Simulation summary

[r2SCAN shifted to the HSE06 gap] ZnSeO₄·H₂O (C2/c): n(589 nm) at 50° from c = 1.70, index of refraction for b-polarized light (589 nm) = 1.72, index of refraction at 589 nm along a principal axis tilted 24° from a = 1.77
[r2SCAN+rVV10 shifted to the HSE06 gap] C3H6NNaO4 (P21/c): refractive index n for 589 nm light polarised normal to (001) = 1.51, refractive index n_a at 589 nm = 1.64, index of refraction for b-polarized light (589 nm) = 1.86
[r2SCAN+rVV10 shifted to the HSE06 gap] C₁₂H₈CdN₂O₃S₂ (P1̄): refractive index at 589 nm nearly normal to the bc plane = 1.73, 589 nm refractive index along an indicatrix axis inclined at 30° to b = 2.04, n(589 nm) at 15° from c = 2.28
[r2SCAN+rVV10 shifted to the HSE06 gap] KNa₂TlI₄ (P2/m): index of refraction for b-polarized light (589 nm) = 2.03, refractive index n_a at 589 nm = 2.03, refractive index n for 589 nm light polarised normal to (001) = 2.07
[r2SCAN+U shifted to the HSE06 gap] Bi₂CoSnO₆ (P2₁/c): index of refraction for b-polarized light (589 nm) = 2.43, RI at 589 nm (along c) = 2.47, refractive index at 589 nm normal to the bc plane = 2.48
[r2SCAN+U+rVV10 shifted to the HSE06 gap] CsTl₂MnBr₅ (I4/mcm): n_o(589 nm) = 2.09, RI at 589 nm (along c) = 2.05
[r2SCAN+U shifted to the HSE06 gap] La₂ZnCrO₆ (P1̄): n(589 nm) at 36° from c = 2.22, index of refraction at 589 nm along a principal axis tilted 22° from a = 2.38, 589 nm refractive index along an indicatrix axis inclined at 25° to b = 2.44
[r2SCAN shifted to the HSE06 gap] ZnIrTeO₆ (P3̄1c): n_o(589 nm) = 1.48, RI at 589 nm (along c) = 1.88
[r2SCAN shifted to the HSE06 gap] KBeP (C2/m): n(589 nm) at 33° from c = 2.16, index of refraction at 589 nm along a principal axis tilted 48° from a = 2.61, index of refraction for b-polarized light (589 nm) = 2.82
[r2SCAN+rVV10 shifted to the HSE06 gap] KTlIn2Br4 (P2/m): index of refraction at 589 nm along a principal axis tilted 34° from a = 2.32, index of refraction for b-polarized light (589 nm) = 2.33, n(589 nm) at 53° from c = 2.33
[r2SCAN shifted to the HSE06 gap] Li₃LaNp₂S₆ (C2/m): refractive index (589 nm, nearly ⊥ ab plane) = 2.48, 589 nm refractive index along an indicatrix axis inclined at 4° to b = 3.27, refractive index n_a at 589 nm = 3.32
[r2SCAN shifted to the HSE06 gap] cesium tetrafluoroaurate(III) (CsAuF₄) (Immm): refractive index n_a at 589 nm = 1.51, index of refraction for b-polarized light (589 nm) = 1.70, RI at 589 nm (along c) = 1.71